Mo₂N(001) slab (β phase, Mo/N termination) with Mo(H₂O)(NH) adsorbed by rev-vdW-DF2 -> shortest bond from adsorbate Mo to surface Mo 2.40 Å, shortest bond from adsorbate N to surface Mo 2.15 Å, Mo-N bond length within the adsorbate 1.93 Å, N-H bond length within the adsorbate 1.02 Å, Mo-O bond length within the adsorbate 2.21 Å, longest O-H bond length within the adsorbate 0.99 Å
Mo(cyclo[CCHCHCHCH]) on the Mo(111) surface by rev-vdW-DF2 -> shortest bond from adsorbate Mo to surface Mo 2.48 Å, shortest bond from adsorbate C to surface Mo 2.17 Å, longest C-C bond length within the adsorbate 1.46 Å, longest Mo-C bond length within the adsorbate 2.61 Å